[PBEsol on r2SCAN+rVV10 geometries] slab model of the monoclinic ZrO2 (010) surface (P21/c, free-standing, 6 cation layers), H2O coverage of 3 per 27 Å² on each side (remark: not checked against measurements): excess energy over the bulk monoclinic (P21/c) polymorph and free H2O molecules at 0 K = -166.9 meV per cation